Calculated properties

Task: estimate the rVV10 result for a sheet of As3Se4 (R-3m) (1 layer).
Answer: energy of formation 0.02 eV per atom

Task: estimate the vdW-DF3-opt2 result for monoclinic Ge₂SnF₈ (C2/m, monoclinic) (remark: doubtful: it includes the strain energy of another functional's geometry).
Answer: energy of formation -2.31 eV per atom

Task: estimate the BEEF-vdW result for hexagonal Zr₃RhPd₂Al₃ (P-62m, hexagonal) (remark: doubtful: it includes the strain energy of another functional's geometry).
Answer: energy of formation -0.74 eV per atom

Q: What does rev-vdW-DF2 give for tetragonal Cu₂VS₄ (P-42m, tetragonal)?
A: The energy of formation is -0.59 eV per atom.

Q: What does HSE06 hybrid DFT give for hexagonal Y₂ScGa₆ (P6/mmm, hexagonal) (remark: doubtful: it includes the strain energy of another functional's geometry)?
A: The energy of formation is -0.67 eV per atom.

Task: estimate the DFT (PBEsol) result for rhombohedral ordered Ta₁.₅Nb₁.₅Pt (R32, rhombohedral).
Answer: energy of formation -0.43 eV per atom

Q: What does DFT (PBEsol) give for monoclinic CoPd₂Se₄ (C2/m, monoclinic)?
A: The energy of formation is -0.30 eV per atom.

Q: What does r2SCAN meta-GGA give for triclinic PdSeI₂ (P-1, triclinic) (remark: doubtful: it includes the strain energy of another functional's geometry)?
A: The energy of formation is -0.31 eV per atom.

Task: estimate the DFT (PBEsol) result for La4Ti2N4Te3S (Amm2).
Answer: energy of formation -1.68 eV per atom

Q: What does DFT (PBEsol) give for Mg2Ge2PAs3 (C2)?
A: The energy of formation is -0.24 eV per atom.

Task: estimate the r2SCAN meta-GGA result for orthorhombic W₂Mo₄RuIr (Pmmm, orthorhombic).
Answer: energy of formation 0.00 eV per atom

Q: What does r2SCAN+SOC give for tetragonal Y₅CuTe₄ (I4/m, tetragonal) (remark: doubtful: it includes the strain energy of another functional's geometry)?
A: The energy of formation is -1.30 eV per atom.